{"formula": "Ta2O5", "sg": "Cmmm", "case": "tungsten-on-tantalum substitution, substituted fraction x = 1/8", "xc": "DFT-PBEsol", "remark": "doubtful: it includes the strain energy of another functional's geometry", "substitution energy [eV]": 3.16}
{"formula": "cotunnite-type CaH2", "sg": "Pnma", "case": "La substituting for Ca, 1 in 8", "xc": "revTPSS", "remark": "doubtful: it includes the strain energy of another functional's geometry", "substitution energy [eV]": 1.13}
{"formula": "CdMg5Te6", "sg": "C2", "case": "Sb substituting for Mg (site 3 of 3), 1 in 15", "xc": "DFT-PBE", "remark": "doubtful: it includes the strain energy of another functional's geometry", "substitution energy [eV]": 2.22}
{"formula": "ZrSnS4", "sg": "P2/m", "case": "tellurium-on-sulfur substitution (next to 1 Sn and 2 Zr), substituted fraction x = 1/16", "xc": "PBE+D3(BJ)", "substitution energy [eV]": 1.05}
{"formula": "ThBiSe", "sg": "P4/nmm", "case": "yttrium-on-thorium substitution, substituted fraction x = 1/8", "xc": "r²SCAN+SOC", "remark": "doubtful: it includes the strain energy of another functional's geometry", "substitution energy [eV]": -0.56}
{"formula": "rock-salt NaF", "sg": "Fm-3m", "case": "chlorine-on-fluorine substitution, substituted fraction x = 1/16", "xc": "DFT-PBEsol", "substitution energy [eV]": 2.53}
{"formula": "CaMnSi", "sg": "P4/nmm", "case": "germanium-on-silicon substitution, substituted fraction x = 1/8", "xc": "DFT-PBE", "substitution energy [eV]": 0.05}
{"formula": "SnSi2O6", "sg": "C2", "case": "indium-on-tin substitution, substituted fraction x = 1/4", "xc": "MACE-MPA-0 (machine-learned potential)", "substitution energy [eV]": 1.58}
{"formula": "CuSb2GaTe5", "sg": "P3m1", "case": "bismuth-on-tellurium substitution (site 5 of 5), substituted fraction x = 1/20", "xc": "PBE+D3(BJ)", "substitution energy [eV]": 0.32}
{"formula": "C", "case": "boron at a substitutional site in a sheet, substituted fraction x = 1/32", "xc": "PBE+D3", "remark": "doubtful: it includes the strain energy of another functional's geometry", "substitution energy [eV]": 1.00}
{"formula": "TiSiC2", "sg": "P3m1", "case": "boron-on-silicon substitution (site 2 of 3), substituted fraction x = 1/9", "xc": "SevenNet-l3i5 (machine-learned potential)", "substitution energy [eV]": 2.19}
{"formula": "PtPdGeSi", "sg": "Pm", "case": "Au substituting for Pt (site 2 of 2), 1 in 8", "xc": "DFT-PBEsol", "substitution energy [eV]": 1.53}